Calculated properties

We ran DFT (r2SCAN) on a (0 0 1) slab of cubic neodymium monophosphide (NdP) (space group Fm-3m, cubic) (8.7 Å thick layer) and found that its surface formation energy is 0.7 J/m².